DD-PBE0 on r2SCAN geometries run on one Ta atom dissolved in the fluorosilicate dielectric (SiOF) with 7% F, EF at midgap (remark: not checked against measurements; the glass is a bond-switching model; no lower charge was tried) finished: most stable charge state = 1 e
PBEsol on r2SCAN geometries run on Mg_i in amorphous ZrO2, EF at midgap (remark: not checked against measurements; a learned potential made the glass) finished: most stable charge state = 2 e
DD-PBE0 on r2SCAN geometries run on Ti_i in amorphous HfSiO4, EF at midgap (remark: not checked against measurements; a learned potential made the glass) finished: most stable charge state = 3 e
HSE06 on r2SCAN geometries run on Si (Fd-3m), substitutional Nb on the Si site at the 90° Shockley partial dislocation, Burgers vector 1/6⟨112⟩, line along ⟨110⟩, glide plane (111), core structure: glide set, with the double-period reconstruction, one defect per 15.4 Å of line (remark: not checked against measurements) finished: most stable charge state (at the core, Fermi level at mid-gap) = 0.00 e, most stable charge state (in the bulk, Fermi level at mid-gap) = 0.00 e, transition level above the bulk valence band (+1/0, at the core) = 0.27 eV, transition level above the bulk valence band (0/-1, at the core) = 0.77 eV, transition level above the bulk valence band (+1/0, in the bulk) = 0.40 eV, transition level above the bulk valence band (0/-1, in the bulk) = 0.66 eV
r2SCAN meta-GGA run on one extra W atom in phosphosilicate glass whose P:Si atomic ratio is 1:8, EF at midgap (remark: not checked against measurements; the glass is a bond-switching model; no lower charge was tried) finished: most stable charge state = 0.00 e
PBEsol on r2SCAN geometries run on In_i in amorphous LaAlO3, EF at midgap (remark: not checked against measurements; a learned potential made the glass) finished: most stable charge state = 3 e
DD-PBE0 on r2SCAN geometries run on an extra Ge atom in silicon-rich hydrogenated amorphous silicon nitride (SiN:H) with 13% H, Fermi level at mid-gap (remark: not checked against measurements; the glass is a bond-switching model; no lower charge was tried) finished: most stable charge state = 0.00 e
HSE06 on r2SCAN geometries run on one additional Co atom in normal-density a-SiO2 (bond-switching model), EF at midgap (remark: not checked against measurements; the glass is a bond-switching model) finished: most stable charge state = 1 e
r2SCAN meta-GGA run on Ir_i in amorphous Sc2O3, EF at midgap (remark: not checked against measurements; a learned potential made the glass) finished: most stable charge state = 1 e
HSE06 on r2SCAN geometries run on one additional Rh atom in a densified amorphous SiO2 network, EF at midgap (remark: not checked against measurements; the glass is a bond-switching model) finished: most stable charge state = 1 e
DD-PBE0 on r2SCAN geometries run on an extra W atom in amorphous LaAlO3, Fermi level at mid-gap (remark: not checked against measurements; a learned potential made the glass) finished: most stable charge state = 5 e
HSE06 on r2SCAN geometries run on single W impurity in carbon-doped silicon oxide (SiCOH) with 25% CH2 bridging, EF at midgap (remark: not checked against measurements; the glass is a bond-switching model; no lower charge was tried) finished: most stable charge state = 0.00 e
PBEsol on r2SCAN geometries run on Zr interstitial in hydrogenated amorphous silicon nitride (a-SiN:H, 20 at.% H), EF at midgap (remark: not checked against measurements; the glass is a bond-switching model; no lower charge was tried; the guest binds to a flaw of the glass in some cells) finished: most stable charge state = 0.00 e
HSE06 on r2SCAN geometries run on GaAs (F-43m), substitutional Bi on the As site at the Ga core of the vacancy Frank partial, (111) stacking fault bounded by a 1/3⟨111⟩ partial running along ⟨110⟩, minimum-energy core found, linear defect density 1 per 16.0 Å (remark: not checked against measurements) finished: most stable charge state (at the core, Fermi level at mid-gap) = 0.00 e, most stable charge state (in the bulk, Fermi level at mid-gap) = 0.00 e
PBEsol on r2SCAN geometries run on Mo_i in amorphous ZrO2, EF at midgap (remark: not checked against measurements; a learned potential made the glass) finished: most stable charge state = 4 e
DD-PBE0 on r2SCAN geometries run on one additional Ir atom in normal-density a-SiO2 (bond-switching model), EF at midgap (remark: not checked against measurements; the glass is a bond-switching model) finished: most stable charge state = 0.00 e
HSE06 on r2SCAN geometries run on Co_i in amorphous GeSe, EF at midgap (remark: not checked against measurements; a learned potential made the glass; an electronic state is unsure) finished: most stable charge state = 0.00 e
HSE06 on r2SCAN geometries run on isolated Y atom dissolved in sp²-bonded a-BN, EF at midgap (remark: not checked against measurements; the glass is a bond-switching model) finished: most stable charge state = 1 e
HSE06 on r2SCAN geometries run on InP (F-43m), substitutional Ni on the In site at the In-core 90° Shockley partial, Burgers vector 1/6⟨112⟩, line along ⟨110⟩, glide plane (111), core structure: glide set, with the double-period reconstruction, one defect per 16.7 Å of line (remark: not checked against measurements) finished: most stable charge state (at the core, Fermi level 64% of the way up the gap) = 2 e, most stable charge state (in the bulk, Fermi level 64% of the way up the gap) = -1 e, transition level above the bulk valence band (0/-1, in the bulk) = 0.23 eV
HSE06 on r2SCAN geometries run on BAs (F-43m), substitutional O on the As site at the B-core 90° Shockley partial, Burgers vector 1/6⟨112⟩, line along ⟨110⟩, glide plane (111), core structure: glide set, with the double-period reconstruction, one defect per 13.5 Å of line (remark: not checked against measurements; an electronic state is unsure) finished: most stable charge state (at the core, Fermi level at mid-gap) = 1 e, most stable charge state (in the bulk, Fermi level at mid-gap) = 0.00 e, transition level above the bulk valence band (+1/0, in the bulk) = 0.44 eV, transition level above the bulk valence band (0/-1, in the bulk) = 0.98 eV
r2SCAN+rVV10 on r2SCAN geometries run on single Fe impurity in carbon-doped silicon oxide (SiCOH) with 25% CH2 bridging, EF at midgap (remark: not checked against measurements; the glass is a bond-switching model) finished: most stable charge state = 0.00 e
r2SCAN+rVV10 on r2SCAN geometries run on Rh_i in amorphous Y2Si2O7, EF at midgap (remark: not checked against measurements; a learned potential made the glass) finished: most stable charge state = 1 e
PBEsol on r2SCAN geometries run on Ag_i in amorphous La2O3, EF at midgap (remark: not checked against measurements; a learned potential made the glass) finished: most stable charge state = 1 e
r2SCAN+rVV10 on r2SCAN geometries run on Ir_i in amorphous Si4O5N2, EF at midgap (remark: not checked against measurements; a learned potential made the glass) finished: most stable charge state = 0.00 e